Calculated properties

Crystal; Space group; Functional; Remark; Mixing enthalpy with respect to C2 Cu2CdGeS2Te2 and C2 Ag2CdGeS2Te2 [meV atom⁻¹]
CuAgCdGeS2Te2; P1; LDA; doubtful: it includes the strain energy of another functional's geometry; -1.700